Within HISS, a substitutional Re impurity at the Si site in β-trisilicon tetranitride [P6$_3$/m] (spin state with total moment 0 μB for defect charge -1 and 1 μB for defect charge -2, metastable form of the defect at charge -2) (remark: one charge is never the lowest (negative U); the carrier changes its orbital on the way; from an extrapolated curve; such barriers missed their lab check, and real ones can be far lower) is found to have an E$_b$,n (classical, CC diagram, q = -1 before capture) of 0.01 eV.

Zn diffusing by the vacancy mechanism in NiAl (nickel monoaluminide) [Pm$\bar{3}$m] (substitutional on the Ni site, paired with V_Ni) was studied in r2SCAN, where its μ(Zn) at the transition state equals 0.0 μB, its relaxation volume ΔV$_{rel}$ at the transition state equals 8.0 Å^3, its shortest Zn-Al interatomic distance at the saddle point equals 2.53 angstrom and its shortest Zn-Ni interatomic distance at the saddle point equals 2.81 angstrom.

The reaction AsH2* + H* → AsH* + H2(g) (elimination from an adsorbed fragment; the group's H leaves with the other site's H, and its As atom bonds to that site) at two neighbouring atoms of a step's edge (Si-AsH2 and Si-H) on otherwise H-covered Si(001)-2×1 with unrebonded SB steps (4.73 nm² cell) was studied in transition-state theory on r²SCAN+rVV10 (remark: not checked against measurements), where its decadic logarithm of the kinetic constant in 1/s from the starting configuration of the reaction path at 400 °C equals -0.7, its decadic logarithm of the kinetic constant in 1/s from the starting configuration of the reaction path at 600 °C equals 2.7, its decadic logarithm of the kinetic constant in 1/s from the starting configuration of the reaction path at 800 °C equals 4.8 and its decadic logarithm of the kinetic constant in 1/s from the starting configuration of the reaction path at 1000 °C equals 6.3.

gaseous MoCp(allyl)(CO)⁻ (doublet, anion of: (allyl)(carbonyl)(cyclopentadienyl)molybdenum) was studied in ωB97X-D3(BJ), where its Mo partial atomic charge (Hirshfeld) equals 0.34 e, its Hirshfeld charge on the Cp ligand equals -0.40 e, its net Hirshfeld charge on the allyl ligand equals -0.54 e, its Hirshfeld fragment charge of CO equals -0.40 e, its Hirshfeld ρ$_s$(Mo) equals 0.76 and its Hirshfeld spin population on the Cp ligand equals 0.12.

Within B2GP-PLYP-D3(BJ)//ωB97X-D3(BJ), the gas-phase dissociative ionization e⁻ + ZrCl2(OMe) → ZrCl2 + OCH3⁺ (rearranged) + 2 e⁻ (remark: not checked against measurements) is found to have a 0 K thermochemical threshold energy of 12.53 eV.

Within r2SCAN, a-SiOₓ, x = 1.5, with a single Mg interstitial (E$_F$ = E$_g$/2 above the VBM) (remark: not checked against measurements; the glass is a bond-switching model; no lower charge was tried) is found to have a ground-state charge state of 0.00 e.

Within rev-vdW-DF2, the reaction Ru(dmbd)* + O* → Ru(CH3C(CH)C(CH2)CH3)* + OH* on Ru(10-11) (dmbd: 2,3-dimethylbutadiene) (remark: this method missed its lab check) is found to have a barrier height from the separately adsorbed reactants of 1.54 eV.

Within r²SCAN+rVV10, EtOH adsorbed on fluorinated bixbyite Y2O3(111), with 3.1 bridging F per nm² (non-dissociative adsorption, θ = 0.52 nm⁻²) (remark: not checked against measurements) is found to have an electronic adsorption energy ΔE$_{ads}$, exothermic negative of -1.26 eV.

the gas-phase reaction RuCl3 + H2 → RuHCl2 + HCl was studied in ωB97M-V//PBE0-D3(BJ) (remark: not checked against measurements), where its enthalpy change of the reaction at 298 K equals 2.6 kJ mol⁻¹, its reaction Gibbs free energy at 298 K and 1 bar equals -4 kJ mol⁻¹, its reaction Gibbs free energy at 500 K and 1 bar equals -9 kJ mol⁻¹ and its reaction Gibbs free energy at 700 K and 1 bar equals -13 kJ mol⁻¹.

Within LAK on r²SCAN geometries, an O atom (bonded to 2 In, 1 Ga and 1 Zn; to 2 In and 1 Ga without the defect; 3.19 Å from the defect) at interstitial H (charge -1; as a hydroxyl; nearest metals In at 2.4 Å, In at 2.6 Å, Zn at 2.6 Å, In at 2.6 Å and In at 3.3 Å) in amorphous oxide with a metal composition of In:Ga:Zn = 2:1:1 (remark: such values missed their lab check; a learned potential made the glass; it may ionize in a larger cell; metals trap two of the electrons, and in HSE06 such forms are almost never as stable as charge +1) is found to have a ¹⁷O quadrupole coupling constant (C_Q) of 3.32 MHz.

Rh growth on Rh(111) by thermal ALD, half-cycle A: Rh(acac)(CO)$_2$, half-cycle B: HCOOH (doses: 10 Pa for 2 s then 100 Pa for 10 s, with 5 s purges, acac: acetylacetonate) was studied in a mean-field microkinetic model on r²SCAN+rVV10//rev-vdW-DF2 (worse than guessing on published processes) (remark: this model missed its lab check; the model has no sink for the precursor's carbon, so any that stays limits growth; saturation is unsure, as dense layers rebuild the surface; the slab's lower magnetic state isn't used; no growth of Rh, with solid C favoured; that may be false, as this functional puts deposition too far uphill), where its net Rh growth per cycle at 100 °C equals 0.00 atoms/nm² and its net Rh growth per cycle at 200 °C equals 0.00 atoms/nm².

Within scalar-relativistic MP2, an isolated pair of neutral Se and Re atoms (lowest electronic state found, head-on collision, by centre-of-mass energy) (remark: not checked against measurements) is found to have a r$_{min}$ at 1000 eV of 0.676 angstrom.

the reaction CH3CHCH2* → CH3CCH2* + H* on Si-terminated tetragonal WSi2(112) was studied in harmonic transition-state theory on r²SCAN+rVV10//rev-vdW-DF2 (remark: the same calculation in rev-vdW-DF2 missed its lab check on barriers), where its log10 of the forward rate coefficient in s⁻¹ at 200 °C equals 0.1, its log10 of the forward rate coefficient in s⁻¹ at 300 °C equals 2.4, its log10 of the forward rate coefficient in s⁻¹ at 400 °C equals 4.0, its log10 of the reverse rate constant in s⁻¹ at 300 °C, per site at unit coverages equals 0.6 and its log10 γ at 300 °C, γ = reaction probability per gas-surface collision equals -2.6.

Within DD-PBE0 + transition-state theory with r²SCAN prefactors, oxygen vacancy in amorphous In–Ga–Zn–O (In:Ga:Zn = 2:1:2) (site mean) (remark: a learned potential made the glass; not checked against measurements) is found to have a log10 vacancy hopping rate [s⁻¹], lowest-E$_a$ jump, charge +2, 100 °C of 4.6, a log10 vacancy hopping rate [s⁻¹], lowest-E$_a$ jump, charge +2, 250 °C of 7.1 and a log10 vacancy hopping rate [s⁻¹], lowest-E$_a$ jump, charge +2, 400 °C of 8.4.

A substitutional Ge impurity at the Al site in α-aluminium oxide (energetically preferred configuration in each charge state) was studied in DD-r²SCAN (remark: not checked against measurements), where its trap level E$_t$ − E$_v$ (−/+) equals 7.07 eV, its dε(+1/-1)/dP, referenced to the VBM equals 33 meV/GPa and its pressure coefficient of E$_C$ − ε(+1/-1) equals 17 meV/GPa.

Within RPBE//r²SCAN+rVV10, the reaction SnH3* + F* → Sn vacancy + SnH3F(g) at a top Sn atom (originally bonded to 5 O and 1 F) on fluorinated rutile SnO2(110), with 9.3 F per nm² (1.29 nm² cell) (remark: not checked against measurements; a state may be metastable; sensitive to the slab's thickness) is found to have a desorption energy (E$_{des}$) of the etch product of 0.46 eV.

Within harmonic transition-state theory on RPBE//rev-vdW-DF2, MoO$_2$I$_2$(a) + Si(CH$_3$)$_3$(a) → MoO$_2$I(a) + SiI(CH$_3$)$_3$(a) on a Mo(110) surface is found to have a base-10 logarithm of the per-site forward rate constant in s⁻¹ at 200 °C and unit coverages of -7.4, a base-10 logarithm of the per-site forward rate constant in s⁻¹ at 300 °C and unit coverages of -3.5 and a base-10 logarithm of the per-site forward rate constant in s⁻¹ at 400 °C and unit coverages of -0.9.

Within r2SCAN, amorphous Cu$_{50}$Ta$_{50}$ with one Cu atom replaced by Au (mean of the per-site values) (remark: a learned potential made the glass) is found to have a Bader effective charge of Au, positive for electron loss of -1.24 e, a Bader volume of Au of 19.3 Å^3, an atomic magnetic moment of Au of 0.0 μB and a minimum interatomic distance to Au of 2.54 angstrom.

a pair of neutral Si and Ti atoms in vacuum (collision: head-on, energy: CM frame, electronic state: lowest found) was studied in scalar-relativistic r²SCAN (remark: not checked against measurements), where its r$_{min}$ at 300 eV equals 0.671 angstrom, its r$_{min}$ at 1000 eV equals 0.4372 angstrom and its r$_{min}$ at 3000 eV equals 0.2838 angstrom.

a Ti vacancy in a stack of orthorhombic Hf0.5Zr0.5O2 between TiN(111) electrodes with 5.6 more O per nm² (in the electrode's outer plane at interface 1, at a site bonded to 3 N + 3 O, 6.3×10¹³ per cm²) was studied in LAK (remark: one site in one model; the oxide holds a little charge at the Fermi level; only its sign was checked against measurements), where its change in the barrier to electrons at the gate electrode (positive when the effective work function goes up) equals 0.11 eV.

A substitutional S impurity at the O site in baddeleyite-type hafnium dioxide (O site with 3 Hf ligands, mean bond length 2.08 Å, net spin moment 1 μB when the charge is +1 and 0 μB when it is 0) was studied in HSE06 + one-dimensional multiphonon theory (remark: it has rearranged away from the named sites; one charge is never the lowest (negative U); the host also self-traps holes; depends on where the coupling is taken; such values missed their lab check badly, and real capture can be far faster), where its σ$_p$(T = 300 K) for direct multiphonon capture of a hole at a defect of charge 0 equals 1e-15 cm², its σ$_p$(T = 150 K) for direct multiphonon capture of a hole at a defect of charge 0 equals 1e-15 cm², its σ$_p$(T = 450 K) for direct multiphonon capture of a hole at a defect of charge 0 equals 1.2e-15 cm², its direct multiphonon hole capture coefficient at room temperature for the defect in charge state 0 equals 6.8e-09 cm³/s and its E$_a$ of the hole-capture cross-section σ$_p$(T) around 300 K (initial charge state q = 0) equals 0.01 eV.

The added Cu atom (originally bonded to 3 Cu) on adatom-bearing Cu(111) (surface area of 1.37 nm² per cell) was studied in r²SCAN+rVV10, where its Cu Bader charge equals 0.03 e and its minimum bond length of the Cu atom to the surface equals 2.35 angstrom.

Within harmonic transition-state theory on r²SCAN+rVV10//rev-vdW-DF2, the reaction Co(tmeda)Cl* + Al(CH3)3Cl* → Co(tmeda)(CH3)Cl* + Al(CH3)2Cl* on Al/Co-terminated CoAl(110) (tmeda: tetramethylethylenediamine) (remark: the same calculation in rev-vdW-DF2 missed its lab check on barriers; the energy of spin polarization is rev-vdW-DF2's; may be too high, as its change with spin is borrowed; only an estimate, as no saddle converged; the slab's lower magnetic state isn't used) is found to have a log10 of the reverse rate constant in s⁻¹ at 300 °C, per site at unit coverages of 3.7.

A substitutional Pb impurity at the Al site in AlN (aluminium nitride) (defects of charge -1, no scattering by free electrons or holes, mean over crystal directions) was studied in HSE06 (partly with r²SCAN force constants) + T-matrix and Boltzmann transport (remark: the same calculation in r2SCAN missed its lab check on dopants that give free carriers; the defect's scattering is probably a little low), where its phonon thermal conductivity at room temperature and a defect density of 1 × 10¹⁷ cm⁻³ equals 335 W/mK, its lattice thermal conductivity (LTC) with 1 × 10^18 defects/cm^3 at room temperature equals 309 W/mK, its phonon contribution to the thermal conductivity at room temperature with 1 × 10¹⁹ defects per cm³ equals 228 W/mK, its lattice thermal conductivity at room temperature for a defect concentration of 1 × 10²⁰ cm⁻³ equals 91.1 W/mK and its κ$_{ph}$ (T = 300 K, n$_{def}$ = 1 × 10²¹ cm⁻³) equals 20.6 W/mK.